Calculated properties

DD-r2SCANH with spin-orbit coupling gives CsCu3Se2 in C2/m a computed energy gap of 1.29 eV.
DFT-PBEsol gives NaMnO2 in Cmc21 a computed energy gap of 1.41 eV.
DFT (r2SCAN) gives NaCoFeO3 in Cc a largest site-resolved magnetic moment of 3.52 Bohr magnetons, a J_s of 0.00 T and a FM stabilisation energy against the most favourable competing order of -202 meV per magnetic atom.
an optimally tuned hybrid (PBE-based, with a spin-orbit correction) predicts that Pb2ZnWO6 in Pmn21 has a computed difference between the minimum direct gap and the fundamental gap with the optimally tuned hybrid functional of 0.06 eV.
DFT (r2SCAN) gives NaAg2 in Fd-3m a K_0 of 54 GPa.
DFT (r2SCAN) gives NiFeO3 in R3 a computed energy gap of 0.55 eV.
G0W0@r2SCAN, before the exciton gives Ga2B3P5O20 in P1 a computed G₀W₀ quasiparticle gap (excitonic effects neglected) of 9.49 eV.
r2SCAN+rVV10 predicts that Pb2(SO4)F2 in C2/m has a formation energy per atom of -1.84 eV per atom.
DFT (r2SCAN) predicts that CaPt6B3 in P3m1 has a theoretical density of 13.15 g cm⁻³, a cohesive energy (E_coh) of 5.99 eV per atom and a density of states at the Fermi level of 0.39 per eV per atom.
DFT-PBE gives Zr3Pd in Pm-3n a theoretical density of 7.65 g cm⁻³, a ΔE vs. competing phases of 57 meV/atom, a cohesive energy (E_coh) of 5.89 eV per atom and a density of states at the Fermi level of 1.40 per eV per atom.
r2SCAN+U predicts that LiZnSbO3 in P-1 has a formation energy per atom of -1.78 eV per atom.
r2SCAN+rVV10 predicts that Ag3SbTe3 in Cc has a K_0 of 35 GPa.